First-principles data

With r2SCAN+D3(BJ)-ATM, we obtain for CsScS2 (P63/mmc) (at 1.5 GPa) a cell volume per atom of 24.9 Å^3/atom. With vdW-DF3-opt2, we obtain for SnAs3 (Pmm2) (remark: doubtful) a mean Fermi speed of 5.581 10⁵ m/s. With PBEsol, we obtain for CsRb2Ir3Se6 (Cm) a lowest ω_opt(Γ) (< 0 if imaginary) of 65.02 1/cm. Calculations on sodium ruthenium fluoride (NaRuF6) (No. 148) with MS2 yield a largest single-site spin moment (m_max) of 2.139 μ_B. Calculations on yttrium aluminum oxide (YAlO3) (No. 62) (biaxially strained by -2.4% in the (001) plane, cell otherwise fixed) with r²SCAN yield a mean nearest-neighbour distance of 1.940 Å, a distance from yttrium to the closest atom in its first coordination shell of 2.233 Å and a maximum first-shell bond length around yttrium of 2.540 Å. With PET-MAD-S 1.6 (machine-learned potential), we obtain for CaAuAl (P4/nmm) a GH of 27.29 GPa, a Young's modulus (Voigt–Reuss–Hill average) of 71.18 GPa, a single-crystal elastic constant C11 of 106.8 GPa, a single-crystal elastic constant C12 of 30.00 GPa, a single-crystal elastic constant C13 of 49.82 GPa and a single-crystal elastic constant C33 of 74.23 GPa. With PBEsol, we obtain for TaVTi4Ga2 intermetallic (No. 139) a transverse elastic wave velocity in the polycrystal of 2.529 km/s and a Debye characteristic temperature from elastic data of 339.8 K. With GAM, we obtain for Zr2Ag3 intermetallic (No. 139) a cell volume per atom of 20.5 Å^3/atom. Calculations on strontium manganese fluoride (SrMn2F6) (No. 162) with PBEsol yield a GH of 21.89 GPa, a Young's modulus (Voigt–Reuss–Hill average) of 59.12 GPa, a single-crystal elastic constant C11 of 100.5 GPa, a single-crystal elastic constant C12 of 60.09 GPa, a single-crystal elastic constant C13 of 54.57 GPa and a single-crystal elastic constant C33 of 69.80 GPa. With PBEsol, we obtain for MgCdZnTe3 (Cm) a transverse elastic wave velocity in the polycrystal of 1.738 km/s and a Debye characteristic temperature from elastic data of 183.5 K. Calculations on Ta4Pt intermetallic (No. 166) with AM05 yield an electronic DOS in a window of about ±0.2 eV centered on the Fermi energy of 0.991 states/eV per atom. Calculations on WPt5 intermetallic (No. 189) (under uniaxial strain of +2% in the [1-100] direction) with SevenNet-0 (machine-learned potential) yield a lowest ω_opt(Γ) (< 0 if imaginary) of 62.70 1/cm. With PBEsol+D3(BJ), we obtain for Al2SiTe (No. 122) a hole effective mass mh* harmonically averaged over directions of 0.241 m₀. In the lab, unstrained FePd3 (Cu3Au type, Pm-3m) shows a saturation moment per atom of 1 μB (approximate value). With OFR2, we obtain for L12 FePd3 (under biaxial strain of +1.5% in the (110) plane) a net magnetic moment μ of 1.08 μB per atom. Calculations on In3Al2As2Bi3 (No. 44) with HSE06 yield a calculated band gap of 0.00 eV. With rev-vdW-DF2, we obtain for HfZr3STe7 (No. 156) an E_f of -1.10 eV atom⁻¹.